Simulation summary

Formula  System  Method  Remark  Result
amorphous InGaZnO4 of low density (5.53 g/cm³)  O atom (neighbours Zn at 1.89 Å (which has 4 O), Zn at 1.91 Å (4 O), In at 2.13 Å (6 O)), defect-free, quenched sample 8, 1 eV broadening, energy scale calibrated to ZnO's measured peak  r2SCAN with half a core hole  not checked against measurements; a learned potential made the glass  X-ray absorption cross-section σ at O K-edge peak 1 of 4 0.96 Mb; cross section at the 2nd of 4 maxima in the O K-edge NEXAFS 0.91 Mb; maximum cross-section of the 3rd of 4 peaks in the O K-edge absorption spectrum 1.00 Mb; photoabsorption cross-section σ at O K-edge peak 4 of 4 0.40 Mb
amorphous multicomponent oxide with In, Ga and Zn cations in a mole ratio of 3:2:1  O atom (neighbours Ga at 1.84 Å (which has 4 O), In at 2.11 Å (6 O), In at 2.14 Å (5 O); 2.73 Å from the defect) at an O vacancy (charge 0; the missing O was bonded to 1 In and 2 Ga; nearest metals In at 1.7 Å, Ga at 1.8 Å, Ga at 2.6 Å, Ga at 3.1 Å and In at 3.8 Å), broadening of 1 eV, energy axis shifted so the ZnO peak matches experiment  r2SCAN with half a core hole  not checked against measurements; a learned potential made the glass  X-ray absorption cross-section σ at O K-edge peak 1 of 4 1.12 Mb; cross section at the 2nd of 4 maxima in the O K-edge NEXAFS 1.03 Mb; maximum cross-section of the 3rd of 4 peaks in the O K-edge absorption spectrum 0.66 Mb; photoabsorption cross-section σ at O K-edge peak 4 of 4 0.59 Mb
amorphous Ga2O3  O atom (neighbours Ga at 1.86 Å (which has 4 O), Ga at 1.86 Å (4 O), Ga at 1.93 Å (4 O)), defect-free, quenched sample 6, 1 eV broadening, energy scale calibrated to ZnO's measured peak  r2SCAN with a full core hole  not checked against measurements; a learned potential made the glass  X-ray absorption cross-section σ at O K-edge peak 1 of 2 1.38 Mb; cross section at the 2nd of 2 maxima in the O K-edge NEXAFS 1.23 Mb
amorphous Ga-Zn oxide (Ga:Zn = 1:2)  O atom (of a hydroxyl; neighbours Ga at 1.88 Å (which has 4 O), Zn at 1.98 Å (4 O), Zn at 2.24 Å (5 O); H at 1.003 Å; 1.0 Å from the defect) at interstitial H (charge +1; as a hydroxyl; nearest metals Ga at 2.4 Å, Zn at 2.5 Å, Zn at 2.5 Å, Zn at 2.6 Å and Zn at 2.8 Å), 1 eV broadening, energy scale calibrated to ZnO's measured peak  r2SCAN with a full core hole  not checked against measurements; a learned potential made the glass; includes a lasting rearrangement of the glass  X-ray absorption cross-section σ at O K-edge peak 1 of 2 1.12 Mb; cross section at the 2nd of 2 maxima in the O K-edge NEXAFS 1.84 Mb
amorphous Ga-Zn-O with Ga:Zn = 1:5  O atom (neighbours Zn at 1.91 Å (which has 4 O), Zn at 1.95 Å (4 O), Zn at 2.00 Å (4 O), Ga at 2.08 Å (5 O)), pristine, quenched model 1, 1 eV broadening, energies calibrated against the measured ZnO peak  LAK with a full core hole on r2SCAN geometries  not checked against measurements; a learned potential made the glass  X-ray absorption cross-section σ at O K-edge peak 1 of 2 1.08 Mb; cross section at the 2nd of 2 maxima in the O K-edge NEXAFS 0.87 Mb
amorphous In-Ga oxide (In:Ga = 1:5)  O atom (neighbours Ga at 1.84 Å (which has 5 O), Ga at 1.96 Å (5 O), Ga at 1.98 Å (5 O), Ga at 2.21 Å (5 O)), defect-free, quenched sample 8, 1 eV broadening, energy scale calibrated to ZnO's measured peak  LAK with a full core hole on r2SCAN geometries  not checked against measurements; a learned potential made the glass  X-ray absorption cross-section σ at O K-edge peak 1 of 3 1.07 Mb; cross section at the 2nd of 3 maxima in the O K-edge NEXAFS 0.85 Mb; maximum cross-section of the 3rd of 3 peaks in the O K-edge absorption spectrum 0.72 Mb
amorphous In-Zn-O with In:Zn = 2:1  O atom (neighbours In at 2.11 Å (which has 5 O), In at 2.17 Å (6 O), In at 2.26 Å (5 O), Zn at 2.27 Å (5 O)), pristine, quenched model 5, 1 eV broadening, energies calibrated against the measured ZnO peak  r2SCAN with a full core hole  not checked against measurements; a learned potential made the glass  X-ray absorption cross-section σ at O K-edge peak 1 of 2 0.98 Mb; cross section at the 2nd of 2 maxima in the O K-edge NEXAFS 0.84 Mb
amorphous Ga-Zn-O with Ga:Zn = 5:1  mean spectrum of 8 random O atoms, pristine, quenched model 1, 1 eV broadening, energies calibrated against the measured ZnO peak  LAK with a full core hole on r2SCAN geometries  not checked against measurements; a learned potential made the glass  peak photoabsorption cross section in the single-peaked O K-edge spectrum 1.14 Mb
amorphous Ga-Zn oxide (Ga:Zn = 1:1)  O atom (neighbours Ga at 1.88 Å (which has 5 O), Zn at 1.91 Å (4 O), Zn at 1.98 Å (5 O), Zn at 2.34 Å (5 O)), defect-free, quenched sample 4, 1 eV broadening, energy scale calibrated to ZnO's measured peak  r2SCAN with a full core hole  not checked against measurements; a learned potential made the glass  X-ray absorption cross-section σ at O K-edge peak 1 of 3 1.14 Mb; cross section at the 2nd of 3 maxima in the O K-edge NEXAFS 0.86 Mb; maximum cross-section of the 3rd of 3 peaks in the O K-edge absorption spectrum 0.47 Mb